Cd2Mg4S5O (space group Cm)
functional: HSE06
remark: doubtful: it includes the strain energy of another functional's geometry
energy of mixing ΔE_mix (reference states: CdMg₂O₃ and CdMg₂S₃, both in space group P3m1): 44.81 meV per atom